First-principles data

Cr5La5O14(010) surface in C2/c by r2SCAN+U → γ_surf 1.46 J m⁻²